wurtzite AlN with Mg and Hf substituting for 25% and 25% of all cations, respectively, and successively filling neighboring (0001) planes (stress-free, Al24Mg12Hf12N48 cell) was studied in r²SCAN+rVV10, where its average Born effective charge of Mg perpendicular to the c axis equals 1.91 e, its Z*33(Mg), mean, with axis 3 along c equals 1.83 e, its average Born effective charge of Hf perpendicular to the c axis equals 3.60 e, its Z*33(Hf), mean, with axis 3 along c equals 3.46 e, its average Born effective charge of Al perpendicular to the c axis equals 2.58 e and its Z*33(Al), mean, with axis 3 along c equals 2.90 e.